First-principles data

## Nd6Ge3Se14 in P3
the study of doping limits (r2SCAN+rVV10, against HSE06's band edges) results
n-type pinning energy below the CBM: 1.01 eV
p-type doping limit above the VBM: 0.07 eV